MoNbS₃Se, two-dimensional (2D) nanosheet, uniaxial ε = -0.75% along the shortest lattice translation by MACE-MPA-0 (machine-learned potential) -> energy relative to the unstrained structure 0.542 meV atom⁻¹, σ_2D (uniaxial, tensile positive) -0.731 N/m
ZnCd₂S₂Se (space group P3m1), +3.6% uniaxial strain parallel to [11-20] by SevenNet-0 (machine-learned potential) -> energy relative to the unstrained structure 4.541 meV atom⁻¹, uniaxial tensile stress (negative in compression) 1.620 GPa
Ti4CoAl7 (space group Imm2), -4.5% biaxial strain in the (001) plane, other dimensions held by SevenNet-l3i5 (machine-learned potential) -> energy relative to the unstrained structure 58.16 meV atom⁻¹, average of the two in-plane principal stresses (tension taken as positive) -15.15 GPa
AlAsO4 (space group I-4), -0.8% biaxial strain in the (001) plane by DFT (PBEsol) -> energy relative to the unstrained structure 0.388 meV atom⁻¹, average of the two in-plane principal stresses (tension taken as positive) -0.247 GPa
SrKCO₃F (space group P-6m2), +3% biaxial strain parallel to (11-20) by PET-MAD-S 1.6 (machine-learned potential) -> energy relative to the unstrained structure 8.426 meV atom⁻¹, average of the two in-plane principal stresses (tension taken as positive) 2.662 GPa
AlScCu₂O₄ (space group C2/m), +1% uniaxial strain parallel to [010] by PET-OMat-S+D3(BJ) (machine-learned potential) -> energy relative to the unstrained structure 0.688 meV atom⁻¹, uniaxial tensile stress (negative in compression) 1.923 GPa
Pb₃SSe₂ (space group Immm), -1.2% biaxial strain parallel to (001) by SevenNet-0 (machine-learned potential) -> energy relative to the unstrained structure 1.966 meV atom⁻¹, average of the two in-plane principal stresses (tension taken as positive) -0.918 GPa
Zr₄CAs₄ (space group I4/mmm), +1.5% biaxial strain parallel to (001) by PET-MAD-S 1.6 (machine-learned potential) -> energy relative to the unstrained structure 5.337 meV atom⁻¹, average of the two in-plane principal stresses (tension taken as positive) 2.197 GPa
ordered Sn₀.₁₂₅Si₀.₈₇₅C (space group P3m1), -0.8% biaxial strain parallel to (0001) by DFT (r2SCAN) -> energy relative to the unstrained structure 2.580 meV atom⁻¹, average of the two in-plane principal stresses (tension taken as positive) -4.656 GPa
t-zirconia, -1.6% uniaxial strain parallel to [100] by rigid-ion Morse (force field) (remark: doubtful) -> energy relative to the unstrained structure 3.112 meV atom⁻¹, uniaxial tensile stress (negative in compression) -5.715 GPa
AuSi2N3 (space group Cmc21), -1.2% biaxial strain in the (100) plane by PET-OMat-S+D3(BJ) (machine-learned potential) -> energy relative to the unstrained structure 3.571 meV atom⁻¹, average of the two in-plane principal stresses (tension taken as positive) -4.356 GPa
Sn₂PbBaO₆ (space group Amm2), +0.8% biaxial strain parallel to (001) by DFT (PBE) -> energy relative to the unstrained structure 1.400 meV atom⁻¹, average of the two in-plane principal stresses (tension taken as positive) 2.084 GPa
SnAu₅ (space group R32), -1.5% biaxial strain parallel to (0001) by PET-OMAD-S (machine-learned potential) -> energy relative to the unstrained structure 2.024 meV atom⁻¹, average of the two in-plane principal stresses (tension taken as positive) -1.796 GPa
B2 NiAl (space group Pm-3m), -2.4% uniaxial strain along [001] by DFT (PBE) (remark: doubtful) -> energy relative to the unstrained structure 1.724 meV atom⁻¹
Al₃Ag (space group C2/m), -0.8% biaxial strain parallel to (001) by SevenNet-l3i5 (machine-learned potential) -> energy relative to the unstrained structure 0.327 meV atom⁻¹, average of the two in-plane principal stresses (tension taken as positive) -0.387 GPa
Sb₂SeTe₂, two-dimensional (2D) nanosheet, uniaxial ε = -0.75% along the shortest lattice translation by SevenNet-0 (machine-learned potential) -> energy relative to the unstrained structure 0.189 meV atom⁻¹, σ_2D (uniaxial, tensile positive) -0.244 N/m
Hf₂CN (space group P4/mmm), -1.6% biaxial strain parallel to (001) by DFT (PBE) (remark: doubtful) -> energy relative to the unstrained structure 12.98 meV atom⁻¹
AlInMgO₄ (space group R3m), +2.4% uniaxial strain parallel to [0001] by SevenNet-l3i5 (machine-learned potential) -> energy relative to the unstrained structure 3.738 meV atom⁻¹, uniaxial tensile stress (negative in compression) 4.366 GPa
TaVRe (space group Imma), +1% uniaxial strain along [001] by PET-MAD-S 1.6 (machine-learned potential) -> energy relative to the unstrained structure 0.674 meV atom⁻¹, uniaxial tensile stress (negative in compression) 1.433 GPa
Ti2TaNi2PdGe3 (space group Amm2), -0.75% biaxial strain in the (001) plane by DFT (PBEsol) -> energy relative to the unstrained structure 1.622 meV atom⁻¹, average of the two in-plane principal stresses (tension taken as positive) -2.283 GPa
Bi₃Sn₃Th₂ (space group R-3m), -3% uniaxial strain parallel to [0001] by PET-OMat-S (machine-learned potential) -> energy relative to the unstrained structure 6.643 meV atom⁻¹, uniaxial tensile stress (negative in compression) -2.432 GPa
In₂Sc₂YN₅ (space group Imm2), -1% biaxial strain parallel to (001) by MACE-MPA-0 (machine-learned potential) -> energy relative to the unstrained structure 3.229 meV atom⁻¹, average of the two in-plane principal stresses (tension taken as positive) -4.097 GPa
elpasolite cesium sodium indium chloride, +0.8% biaxial strain parallel to (001) by DFT (PBEsol) -> energy relative to the unstrained structure 0.371 meV atom⁻¹, average of the two in-plane principal stresses (tension taken as positive) 0.365 GPa
AuPt (space group R-3m), (0001) biaxial strain, ε_∥ = +1.6%, ε_⊥ = 0 by PET-OMAD-S (machine-learned potential) -> energy relative to the unstrained structure 12.10 meV atom⁻¹, average of the two in-plane principal stresses (tension taken as positive) 7.188 GPa
Ru₂PbSrO₆ (space group I-42m), +1% biaxial strain parallel to (110) by MACE-MPA-0 (machine-learned potential) -> energy relative to the unstrained structure 1.715 meV atom⁻¹, average of the two in-plane principal stresses (tension taken as positive) 2.142 GPa
BaAg2Se2 (space group I4/mmm), +2% biaxial strain in the (001) plane, other dimensions held by DFT (PBE) -> energy relative to the unstrained structure 5.935 meV atom⁻¹, average of the two in-plane principal stresses (tension taken as positive) 1.937 GPa
Zr₂Hf₄C₃N₃ (space group Cm), (010) biaxial strain, ε_∥ = +2.4%, ε_⊥ = 0 by MACE-MPA-0 (machine-learned potential) -> energy relative to the unstrained structure 26.20 meV atom⁻¹, average of the two in-plane principal stresses (tension taken as positive) 13.31 GPa
goethite (HFeO₂), +2% biaxial strain parallel to (010) by SevenNet-0 (machine-learned potential) -> energy relative to the unstrained structure 4.740 meV atom⁻¹, average of the two in-plane principal stresses (tension taken as positive) 4.104 GPa
Ru₂AlKO₆ (space group Imm2), +0.5% biaxial strain parallel to (001) by DFT (r2SCAN) -> energy relative to the unstrained structure 0.409 meV atom⁻¹, average of the two in-plane principal stresses (tension taken as positive) 1.436 GPa
ordered SnS₁.₂₅Se₀.₇₅ (space group Cm), (001) biaxial strain, ε_∥ = -2.4%, ε_⊥ = 0 by DFT (PBEsol) -> energy relative to the unstrained structure 9.933 meV atom⁻¹, average of the two in-plane principal stresses (tension taken as positive) -2.816 GPa
delafossite RhCuO₂ (space group R-3m), +1.6% uniaxial strain parallel to [1-100] by DFT (r2SCAN) -> energy relative to the unstrained structure 1.379 meV atom⁻¹, uniaxial tensile stress (negative in compression) 2.577 GPa
ZnHgSeTe (space group R3m), +1% uniaxial strain parallel to [11-20] by Stillinger-Weber (force field) -> energy relative to the unstrained structure 0.460 meV atom⁻¹, uniaxial tensile stress (negative in compression) 0.536 GPa